Simulation summary

r²SCAN predicts that LaFeCoP₂ in I-4m2, No. 119 has a mass density of 6.63 g/cm3, a formation energy with respect to competing phases of 36 meV per atom, an E_coh of 4.97 eV atom⁻¹ and a density of states at the Fermi level of 0.45 per eV per atom.
r²SCAN gives orthorhombic Ba₂SiO₄ a mass density of 5.44 g/cm3, a formation energy with respect to competing phases of -76 meV per atom and an E_coh of 6.14 eV atom⁻¹. In the lab, Ba2SiO4 (Pnma) shows a density of 5.4 g/cm³.
r²SCAN predicts that CdSO₄ in I-42m, No. 121 has a mass density of 4.85 g/cm3 and an E_coh of 4.08 eV atom⁻¹. Measurements on CdSO4 (orthorhombic, Pmn21) find a density of 4.69 g/cm³ (298 K).
vdW-DF-cx predicts that BaCCl in C2/m, No. 12 has a mass density of 3.83 g/cm3 and a formation energy with respect to competing phases of 95 meV per atom.
r²SCAN predicts that LaIrGaSnSi in P4/nmm, No. 129 has a mass density of 8.59 g/cm3, an E_coh of 5.12 eV atom⁻¹ and a density of states at the Fermi level of 0.406 per eV per atom.
GGA-PBE predicts that AcPt₃Ge₂ in P6/mmm, No. 191 has a mass density of 13.45 g/cm3, a formation energy with respect to competing phases of 143 meV per atom, an E_coh of 5.32 eV atom⁻¹ and a density of states at the Fermi level of 0.68 per eV per atom.
r²SCAN+rVV10 predicts that GaTeCl in Pnnm has a mass density of 4.49 g/cm3, a formation energy with respect to competing phases of -53 meV per atom and an E_coh of 3.16 eV atom⁻¹. Experiment gives GaTeCl (phase not stated) a density of 4.17 g/cm³.
r²SCAN predicts that TbRhPb in P-62m, No. 189 has a mass density of 11.89 g/cm3, a formation energy with respect to competing phases of -72 meV per atom and a density of states at the Fermi level of 0.55 per eV per atom.
r²SCAN+rVV10 gives SrHgP₂S₆ in P312, No. 149 a mass density of 3.62 g/cm3, a formation energy with respect to competing phases of 92 meV per atom and an E_coh of 3.54 eV atom⁻¹.
GGA-PBE gives La₃Tl in Pm-3m, No. 221 a mass density of 7.86 g/cm3, a formation energy with respect to competing phases of -6 meV per atom, an E_coh of 3.92 eV atom⁻¹ and a density of states at the Fermi level of 1.74 per eV per atom.
GGA-PBEsol gives Rb₂Li₃InS₄ in P4₂22, No. 93 a mass density of 3.17 g/cm3.
r²SCAN+rVV10 predicts that Te₂I in P2₁/m, No. 11 has a mass density of 5.76 g/cm3, an E_coh of 2.16 eV atom⁻¹ and a density of states at the Fermi level of 0.157 per eV per atom. As measured, Te2I (orthorhombic, Pnma) has a density of 5.88 g/cm³.
GGA-PBE predicts that SrYTe₂ in R-3m, No. 166 has a mass density of 5.45 g/cm3, a formation energy with respect to competing phases of 40 meV per atom, an E_coh of 4.17 eV atom⁻¹ and a density of states at the Fermi level of 0.47 per eV per atom.
r²SCAN+rVV10 gives BaGa in Cmcm, No. 63 a mass density of 5.03 g/cm3, an E_coh of 3.08 eV atom⁻¹ and a density of states at the Fermi level of 0.823 per eV per atom.
r²SCAN gives Pb₂WO₅ in C2/m, No. 12 a mass density of 7.98 g/cm3 and an E_coh of 5.35 eV atom⁻¹.
r²SCAN gives CeOSe in P4/nmm, No. 129 a mass density of 7.17 g/cm3, a formation energy with respect to competing phases of -13 meV per atom and an E_coh of 5.98 eV atom⁻¹.
r²SCAN predicts that SrCaHfO₄ in P4₁22, No. 91 has a mass density of 5.62 g/cm3 and an E_coh of 6.54 eV atom⁻¹.
r²SCAN predicts that Rb3WO4F in I4/mcm has a mass density of 4.79 g/cm3, a formation energy with respect to competing phases of 4 meV per atom and an E_coh of 4.97 eV atom⁻¹.
r²SCAN+rVV10 predicts that CaRuSi in P4/nmm has a mass density of 4.74 g/cm3, an E_coh of 5.28 eV atom⁻¹ and a density of states at the Fermi level of 0.34 per eV per atom.
r²SCAN predicts that Nb₂CAs MAX phase has a mass density of 7.88 g/cm3, a formation energy with respect to competing phases of -6 meV per atom, an E_coh of 6.59 eV atom⁻¹ and a density of states at the Fermi level of 0.33 per eV per atom. In the lab, it shows a density of 8.05 g/cm³.
GGA-PBE gives CaYPd₂ in Fm-3m, No. 225 a mass density of 6.53 g/cm3, a formation energy with respect to competing phases of 22 meV per atom, an E_coh of 4.16 eV atom⁻¹ and a density of states at the Fermi level of 0.54 per eV per atom.
r²SCAN gives GdNi₂B₂C in I4/mmm, No. 139 a mass density of 7.84 g/cm3, a formation energy with respect to competing phases of -29 meV per atom, an E_coh of 6.08 eV atom⁻¹ and a density of states at the Fermi level of 0.41 per eV per atom.
r²SCAN predicts that V₃W₃Si₂ in R32, No. 155 has a mass density of 11.49 g/cm3, a formation energy with respect to competing phases of -10 meV per atom, an E_coh of 6.31 eV atom⁻¹ and a density of states at the Fermi level of 0.37 per eV per atom.
r²SCAN+rVV10 gives Rb₂Ti₂As₂H in I4/mmm, No. 139 a mass density of 4.50 g/cm3, an E_coh of 3.56 eV atom⁻¹ and a density of states at the Fermi level of 0.35 per eV per atom.
vdW-DF-cx gives Ba₂AuI₂ in P-3m1, No. 164 a mass density of 5.46 g/cm3 and a density of states at the Fermi level of 0.651 per eV per atom.
r²SCAN predicts that B31 RhSi has a mass density of 7.96 g/cm3, a formation energy with respect to competing phases of -49 meV per atom, an E_coh of 5.90 eV atom⁻¹ and a density of states at the Fermi level of 0.27 per eV per atom. In experiments on it, the density is 8.071 g/cm³ (MnP type, X-ray density).
r²SCAN+rVV10 gives half-Heusler YAuPb a mass density of 10.59 g/cm3, a formation energy with respect to competing phases of -87 meV per atom, an E_coh of 4.56 eV atom⁻¹ and a density of states at the Fermi level of 0.04 per eV per atom.
r²SCAN gives Al₃IrO₆ in R3, No. 146 a mass density of 6.70 g/cm3, a formation energy with respect to competing phases of 131 meV per atom and an E_coh of 6.06 eV atom⁻¹.